First-principles data

Compound & Space group & Case & Functional & Remark & Formation energy per atom [eV per atom] \\
\hline
intermetallic CuMo$_{7}$ & P4/mmm, No. 123 & - & MACE-MPA-0 (machine-learned potential) & - & 0.16 \\
RuPd$_{2}$NiSi$_{4}$ (ruthenium palladium nickel silicide) & Pm, No. 6 & - & AM05 & doubtful: it includes the strain energy of another functional's geometry & -0.63 \\
intermetallic Ru$_{2}$Co$_{3}$Ag$_{3}$ & Pmm2, No. 25 & - & SevenNet-l3i5 (machine-learned potential) & - & 0.47 \\
ScLuO3 & R-3c & - & LDA & doubtful: it includes the strain energy of another functional's geometry & -3.62 \\
Ca$_{3}$SnGe$_{5}$P$_{6}$ & Cm, No. 8 & - & PET-OMat-S (machine-learned potential) & - & -0.46 \\
TlLiHgTe$_{2}$ (thallium lithium mercury telluride) & I$\bar{4}$m2, No. 119 & - & r²SCAN & - & -0.53 \\
Ir6LiAl5 & Cmmm & - & PET-MAD-S 1.6 (machine-learned potential) & - & -0.95 \\
Eu$_{3}$Sn$_{2}$Se$_{2}$Te$_{3}$ & C2/m, No. 12 & - & MACE-MPA-0 (machine-learned potential) & - & -1.24 \\
Sr$_{2}$Fe$_{3}$O$_{5}$ (strontium iron oxide) & Cmmm, No. 65 & FM state & r²SCAN & - & -2.03 \\
SrYAgSe$_{3}$ (strontium yttrium silver selenide) & Cmcm, No. 63 & - & GGA-PBEsol & - & -1.53 \\
Zr4PdPt3Ge4 & Pm & - & SCAN & doubtful: it includes the strain energy of another functional's geometry & -1.18 \\
tetragonal CeCu2Si2 & I4/mmm, No. 139 & - & PET-OMat-S (machine-learned potential) & - & -0.57 \\
Ca$_{4}$Cu$_{2}$S$_{5}$O & C2/m, No. 12 & - & HSE & doubtful: it includes the strain energy of another functional's geometry & -1.55 \\
Ge$_{3}$SeTe$_{2}$ & I4/mmm, No. 139 & - & GGA-PBEsol & - & -0.12 \\
intermetallic Ti$_{4}$VGa$_{3}$ & I4/mmm, No. 139 & - & GGA-PBEsol & - & -0.43 \\
SnTa$_{2}$S$_{2}$Se$_{4}$ & P3m1, No. 156 & - & MACE-MPA-0 (machine-learned potential) & doubtful: it includes the strain energy of another functional's geometry & -0.56 \\